formula  case  functional  remark  result
α-cristobalite SiO₂(101) with a single-silanol density of 4.9 nm⁻²  loss peak (mostly the O-H stretch of weakly hydrogen-bonded OH bonded to Si) in the infrared difference spectrum (after less before, reacting groups only, field normal to the surface, 20 cm-1 line width) of the step O-MoCl4* + BEt3 → O-MoEtCl3* + BEt2Cl (earlier: MoCl5 binds at O-H and loses Cl as HCl), supercell cross-section 1.6 nm²  r2SCAN+rVV10  such values missed their lab check in r2SCAN+rVV10; the product may have lower forms  harmonic frequency 3677 cm^-1
Mo(110), with half a layer of O in threefold hollows (2×1)  band of the skeletal bend at N bonded to two C and two Mo (mixed with the symmetric Mo-N stretch of N bonded to two C and two Mo; rock of CH3 bonded to N; the higher in wavenumber of 2 such; one mode per cell) at the reacting site after the step SiMe3(NMe2) → SiMe3* + NMe2*, 1.1 nm² cell  DFT (PBEsol)  such values missed their lab check in r2SCAN+rVV10; the product may have lower forms  harmonic frequency 523 cm^-1
clean β-Si₃N₄(0001) surface  band of the umbrella of CH3 bonded to Si (2 modes per cell) at the reacting site after the step SiMe3(NMe2) → SiMe3* + NMe2*, supercell cross-section 1.5 nm²  r2SCAN+rVV10  such values missed their lab check in r2SCAN+rVV10; the product may have lower forms  intensity-weighted mean harmonic frequency 1277 cm^-1; harmonic wavenumber ν̃ of the deuterated analogue (D instead of H) 1004 cm^-1
bare Ir(111)  gain peak (mostly the antisymmetric C-H stretch of CH3 bonded to C) in the infrared difference spectrum (after less before, reacting groups only, field normal to the surface, 20 cm-1 line width) of the step ZnEt* → Zn* + Et* (earlier: ZnEt2 dissociates at its bond to Et), 1.0 nm² cell  r2SCAN+rVV10  such values missed their lab check in r2SCAN+rVV10; noisy force constants; the product may have lower forms  harmonic frequency 3022 cm^-1
clean (2 × 1) Si(001) surface  band of the antisymmetric Si-C stretch of C bonded to four Si (the higher in wavenumber of 2 such; one mode per cell) at the reacting site after the step Si2H6(g) → Si2H5* + H* (at the two atoms of one dimer (bare Si and bare C)), supercell cross-section 2.4 nm²  rev-vdW-DF2  the product may have lower forms; less sure, as it couples to atoms that were held  harmonic frequency 614 cm^-1
bare m-HfO₂(1̄11)  band of the skeletal bend at N bonded to two C and Hf (mixed with the Hf-N stretch of N bonded to two C and Hf; rock of CH3 bonded to N; the higher in wavenumber of 2 such; one mode per cell) at the reacting site after the step SiMe2(NMe2)2 → SiMe2(NMe2)* + NMe2*, supercell cross-section 1.3 nm²  r2SCAN+rVV10  such values missed their lab check in r2SCAN+rVV10; the product may have lower forms  harmonic frequency 533 cm^-1; harmonic wavenumber ν̃ of the deuterated analogue (D instead of H) 460 cm^-1